DFT results

* Zn$_6$HgS$_5$Se$_2$ (R3m), neutral Zn vacancy (V$_\text{Zn}$) (site 4 of 6), relative to the pure elements, supercell of 42 atoms: r2SCAN meta-GGA defect formation energy 4.32 eV
* Co$_4$Ir$_2$TaTi (Pmm2), neutral Ir-on-Ti antisite (Ir$_\text{Ti}$), relative to the pure elements, supercell of 32 atoms: MACE-MPA-0 (machine-learned potential) defect formation energy 2.68 eV
* RhIr$_2$Fe (Pmm2), neutral Ir vacancy (V$_\text{Ir}$) (next to 4 Fe, 6 Ir and 2 Rh), relative to the pure elements, supercell of 32 atoms: PET-OMat-S (machine-learned potential) (remark: not the ground state) defect formation energy 2.15 eV
* La$_3$MgO (Pm$\bar{3}$m), neutral Mg-on-La antisite (Mg$_\text{La}$), relative to the pure elements, supercell of 40 atoms: vdW-DF2 (remark: doubtful: it includes the strain energy of another functional's geometry) defect formation energy 0.50 eV
* Cd5Zn3Se8 (Cm), neutral Cd-on-Zn antisite (site 1 of 3), 32-atom cell, from the pure elements: BEEF-vdW (remark: doubtful: it includes the strain energy of another functional's geometry) defect formation energy 0.31 eV
* Sc4MoAl3 (I4/mmm), neutral Al vacancy (8-fold site), 32-atom cell, from the pure elements: DFT (PBEsol) defect formation energy 2.18 eV
* GaY$_2$Si$_2$ (P4/mbm), neutral Ga vacancy (V$_\text{Ga}$), relative to the pure elements, supercell of 30 atoms: SevenNet-l3i5 (machine-learned potential) defect formation energy 1.51 eV
* Al$_{11}$PdLa (P$\bar{1}$), neutral O interstitial defect (O$_\text{i}$), relative to the pure elements, supercell of 26 atoms: DFT (PBEsol) defect formation energy -4.01 eV
* AlGa$_3$N$_4$ (Pmm2), neutral Ga vacancy (V$_\text{Ga}$) (site 1 of 2), relative to the pure elements, supercell of 32 atoms: r²SCAN+rVV10 defect formation energy 7.57 eV
* InGa2N2As (P3m1), neutral As vacancy, 24-atom cell, from the pure elements: PET-OMat-S (machine-learned potential) defect formation energy 0.97 eV
* FeAgCs$_2$Cl$_6$ double perovskite, neutral Cl vacancy (V$_\text{Cl}$), relative to the pure elements, supercell of 40 atoms: HSE06 hybrid DFT (remark: not the ground state; doubtful: it includes the strain energy of another functional's geometry) defect formation energy 1.75 eV
* Sn$_4$PdPt (P4/mmm), neutral Sn vacancy (V$_\text{Sn}$), relative to the pure elements, supercell of 24 atoms: HSE06 hybrid DFT (remark: doubtful: it includes the strain energy of another functional's geometry) defect formation energy 0.94 eV